{"compound": "WC-type ZrSe", "system": "(112̄0) facet, film thickness 10.6 Å", "method": "MS-PBEl", "density of states within about 0.2 eV of the Fermi energy [states/eV per atom]": 0.465}
{"compound": "TaNbCrRu", "space_group": "P4mm, tetragonal", "system": "(110) facet, film thickness 6.6 Å", "method": "r2SCAN meta-GGA", "magnetic moment per atom [μB/atom]": 0.4}